Calculated properties

Crystal & System & Theory & Remark & Reaction energy (each species adsorbed separately) [eV] \\
\hline
reaction Mo(EtCp)2* + H* → Mo(EtCp)* + EtCpH* on Mo(110) & EtCpH: 1-ethylcyclopentadiene & rev-vdW-DF2 & this method puts whole depositions too far uphill & 0.71 \\